Simulation summary

Compound	Space group	System	Method	Remark	Result
monoclinic ZrO2	P21/c	Cu on Zr's site, charge 0, spin 1/2, about C1 symmetry, nucleus: Zr with 7 O at 2.04 to 2.27 Å, 4.74 Å from the atom with the most spin	HSE	not checked against measurements	e²qQ/h (⁹¹Zr) -38.8 MHz; quadrupole asymmetry parameter 0.53
HfZrO4	Pc	Fe on Hf's site, polar orthorhombic phase, Hf and Zr in alternate (001) planes, charge 0, spin 3, about C1 symmetry, nucleus: Zr with 7 O at 2.02 to 2.29 Å, 3.69 Å from the atom with the most spin	PBEsol on HSE06 geometries	not checked against measurements; a lower, rearranged state exists; not a gapped ground state in this method	e²qQ/h (⁹¹Zr) 21.4 MHz